First-principles data

monoclinic HfO2 (P2_1/c, No. 14), Sr–vacancy complex (Sr_{Hf}–V_{O}), charge -1, spin 1/2, on the O site with 3 Hf at a mean 2.08 Å, about C1 symmetry, nucleus: Sr with 6 O at 2.27 to 2.54 Å, part of the defect, 3.74 Å from the atom with the most spin by HSE06 => quadrupole coupling eQVzz/h of ⁸⁷Sr 98.1 MHz, field-gradient asymmetry η 0.83, net spin on the atom (in its Voronoi cell) 0.160 electrons, net s spin on the atom (in its PAW sphere) 0.034 electrons, net p spin on the atom (in its PAW sphere) 0.011 electrons, net d spin on the atom (in its PAW sphere) 0.037 electrons